formula & symmetry & functional & bulk resistivity times mean free path along the axis where the product is largest [×10⁻¹⁶ Ω m²] \\
\hline
Zr3Al & I4/mmm & r²SCAN & 24.3 \\
Au5Zn4Sn & P4/mmm & r²SCAN & 13.0 \\
ScMg2Au3 & P4/mmm & r²SCAN & 12.7 \\
Ba2Mg7 & R-3m & r²SCAN & 28.1 \\